Calculated properties

r2SCAN on HSE06 geometries gives a vacancy of Ge next to interstitial F in diamond-cubic Ge [Fd-3m] (at the measured lattice, charge 0, spin 1/2, about Cs symmetry, nucleus: Ge with 4 Ge at 2.45 Å, 4.0 Å from the atom with the most spin) (remark: sensitive to the k-mesh; rough, as it's sensitive to the k-mesh; the isotropic part lacks core polarization) a ⁷³Ge Fermi contact hyperfine interaction of -19.8 MHz and an anisotropic ⁷³Ge hyperfine coupling constant b (A∥ = a + 2b) of -2.41 MHz.
r2SCAN on HSE06 geometries gives Mn on the Ge site (Mn_Ge) in rutile GeO2 [P42/mnm] (charge -1, spin 2, about D2h symmetry, nucleus: Ge with 6 O at 1.87 to 1.93 Å, 3.41 Å from the atom with the most spin, mean of 4 alike) (remark: the isotropic part lacks core polarization) a ⁷³Ge Fermi contact hyperfine interaction of -1.17 MHz and an anisotropic ⁷³Ge hyperfine coupling constant b (A∥ = a + 2b) of -0.09 MHz.